DFT results

LDA run on Sc-doped rutile TiO2 with 1 Sc replacing Ti and 1 interstitial Li per 16 formula units, most stable of the configurations considered, sp. gr. P1, a ≤ b (ideal rutile axes), single domain at 0 K, cell fixed at its stress-free shape and volume (remark: the same calculation in r2SCAN+rVV10 missed its lab check; the rutile cell can't hold a distortion that may lower it; undoped rutile TiO2 comes out much too soft) finished: smallest eigenvalue of the static dielectric tensor = 111, middle eigenvalue of the static dielectric tensor = 135, highest principal value of the static permittivity tensor = 193
r²SCAN+rVV10 with PBEsol's Born charges and ε∞ run on (Nb, N) co-substituted perovskite SrZrO3 (1 Nb on Zr sites and 1 N on O sites per 8 formula units), minimum-energy configuration among those sampled, fully optimized, P1 symmetry, a ≤ b ≤ c in pseudocubic notation, monodomain, clamped-cell response at 0 K (remark: this method missed its lab check; the cell is polar, so this may be a frozen ferroelectric's response) finished: smallest eigenvalue of the static dielectric tensor = 32.8, middle eigenvalue of the static dielectric tensor = 38.3, highest principal value of the static permittivity tensor = 41.8
LDA run on Ruddlesden-Popper Sr5Ti4O13 with 1 Ba for Sr in 2 formula units, stress-free, space group C2, the ideal Ruddlesden-Popper cell's axes a ≤ b, single domain at 0 K and fixed strain (remark: the same calculation in r2SCAN+rVV10 missed its lab check; a very soft mode makes the permittivity uncertain along one axis; functionals disagree over twofold along one direction; functionals disagree on whether it's polar) finished: smallest eigenvalue of the static dielectric tensor = 45.8, middle eigenvalue of the static dielectric tensor = 400, highest principal value of the static permittivity tensor = 469
LDA run on SrZrO3 (perovskite, 8 f.u.) with 1 Mg-for-Zr and 2 Ta-for-Zr substitutions, lowest-energy arrangement among those sampled, no residual stress, space group P-1, pseudocubic axes a ≤ b ≤ c, single domain, 0 K, constant-strain conditions (remark: the same calculation in r2SCAN+rVV10 missed its lab check) finished: smallest eigenvalue of the static dielectric tensor = 30.7, middle eigenvalue of the static dielectric tensor = 33.1, highest principal value of the static permittivity tensor = 43.8
PBEsol run on rutile TiO2 supercell (16 formula units) with 1 Sc and 1 Sb substituting for Ti atoms, energetically lowest arrangement found, zero-stress geometry, Fmm2, a_rutile ≤ b_rutile, monodomain at 0 K, strain-clamped (remark: the same calculation in r2SCAN+rVV10 missed its lab check; a very soft mode makes the permittivity uncertain along one axis; functionals disagree over twofold along one direction; functionals disagree on whether it's polar; the cell is polar, so this may be a frozen ferroelectric's response; undoped rutile TiO2 comes out much too soft) finished: smallest eigenvalue of the static dielectric tensor = 214, middle eigenvalue of the static dielectric tensor = 320, highest principal value of the static permittivity tensor = 1030
PBEsol run on SrZrO3 (perovskite, 8 f.u.) with 1 In-for-Zr and 1 Ta-for-Zr substitutions, lowest-energy arrangement among those sampled, no residual stress, space group P-1, pseudocubic axes a ≤ b ≤ c, single domain, 0 K, constant-strain conditions (remark: the same calculation in r2SCAN+rVV10 missed its lab check) finished: smallest eigenvalue of the static dielectric tensor = 32.6, middle eigenvalue of the static dielectric tensor = 38.4, highest principal value of the static permittivity tensor = 41.5